DFT results

| Compound | Space group | System | Functional | Result |
|---|---|---|---|---|
| La3Ag5Zn6 | C2/m | - | DFT (r2SCAN) | lattice constant a 14.20 Å; unit-cell parameter b 9.477 Å; unit-cell edge length c 4.503 Å |
| MgPt2Zn2Ga2 | R-3m, rhombohedral | (11-20)-oriented surface, 8.6 Å film | BEEF-vdW | density of states N(E) averaged over approximately E_F ± 0.2 eV 0.368 states/eV per atom |
| Cu2ZnSiS4 | Pmn21 | Ge substituting for Si, 1 in 4 | MACE-MPA-0 (machine-learned potential) | ΔE_sub 0.89 eV |
| Cu2Al | I41/amd, tetragonal | (001)-oriented surface, 22.2 Å film | PET-OMat-S (machine-learned potential) | surface energy per unit area 1.43 J/m^2 |